WMgSrBaO6 [F-43m], 2.5 GPa | MS1 | mean atomic volume: 12.8 Å³ per atom
Na2LiPSe4 [I-4] | DFT-r2SCAN | lowest zone-center optical phonon frequency (negative if imaginary): 45.43 1/cm | average electronic part of the relative permittivity: 4.589 | directionally averaged long-wavelength refractive index: 2.142
InY2Mg [Fm-3m] | DFT (LDA) | mean atomic volume: 24.6 Å³ per atom
Be3MgS2Se2 [R3m] | DFT-HSE06 | theoretical band gap: 2.88 eV
Al3Rh [Pm-3n] | PET-OMAD-S (machine-learned potential) | mean atomic volume: 14.4 Å³ per atom
MgRbSbCl6 [P312] | PET-OMAD-S (machine-learned potential) | bulk modulus K: 15 GPa
Zn2GaZr [I4/mmm], at the lattice parameters of ZrGaAl2 | DFT-PBEsol | nearest-neighbor distance averaged over all atoms: 2.753 Å | avg. NN distance at the Zn site (12 neighbors): 2.911 Å
K2ZnGeCl6 [R3], -1.5% biaxial strain in the (10-10) plane | DFT-HSE06 | theoretical minimum direct band gap: 4.874 eV | strain-induced change in total energy: 0.483 meV atom⁻¹ | average in-plane stress (tensile positive): -0.151 GPa